First-principles data

According to r2SCAN+rVV10, the reaction N-H* + Al(iBu)3 → N-Al(iBu)2* + isobutane (first ligand exchange) on β-Si3N4(0001) terminated with 6.0 NH2 and 6.0 NH groups per nm² (1.50 nm² supercell) has a ΔZPE (adsorbed reactants → transition state) of -0.10 eV, a zero-point correction to E_TS − E(separated reactants) of -0.07 eV, a ΔZPE of adsorption prior to reaction of 0.02 eV and a ZPE correction to the reaction energy from separated reactants to separated products of 0.04 eV.

According to HSE06 hybrid DFT, monoclinic HfO2, space group P21/c, doped with potassium (6.25% of cation sites) and containing 4.69% compensating oxygen vacancies (fully relaxed Hf30K2O61 supercell, one special quasi-random structure) (remark: not checked against measurements) has a theoretical band gap (counting any defect levels) of 5.3 eV.